Within rMS-RPBEl, BaNbS3 in Pm-3m is found to have a volume of 23.5 Å³ per atom. Mg3Si2GeP6 in C2 was studied in LAK (remark: doubtful), where its electron effective mass equals 0.26 electron masses. Within HSE06, CaPt6B2 in P6/mmm (P = 1.5 GPa) is found to have a density of states within about 0.2 eV of the Fermi level of 0.239 states/eV per atom. anti-CdI2-type dititanium oxide (+1% [0001] uniaxial strain) was studied in PBEsol, where its volume equals 12.0 Å³ per atom.